First-principles data

C on Si's site near the interface of nitrided SiO2 on the polar faces of 4H-SiC, 3.2 Å into the 4H-SiC from interface 1, the Si face, (0001), of 4H-SiC against nitrided SiO2, at a site bonded to 4 C by HISS (remark: one site in one model; the same calculation in HSE06 missed its lab check) → (+1/0) charge transition level above the VBM of 4H-SiC 0.85 eV, (0/-1) charge transition level above the VBM of 4H-SiC 3.03 eV
C_Si near the 4H-SiC(0001)/Al$_{2}$O$_{3}$ interface, Si face ((0001)) of 4H-SiC in contact with Al$_{2}$O$_{3}$, interface 1, 1.0 Å in on the 4H-SiC side, 3 C + 1 O neighbours bonded by HSE06 hybrid DFT (remark: one site in one model; includes a wider rearrangement of the stack; not converged with the cell's size; an unsure charge correction; this method missed its lab check) → (0/-2) charge transition level above the VBM of 4H-SiC 2.60 eV, 0/-2 defect level measured down from the conduction-band bottom of 4H-SiC 0.54 eV, trap energy E$_{T}$ − E$_{V}$ for the 0/-2 transition, with respect to the a-Al$_{2}$O$_{3}$ valence band 4.19 eV, (0/-2) charge transition level below the CBM of amorphous Al$_{2}$O$_{3}$ 1.25 eV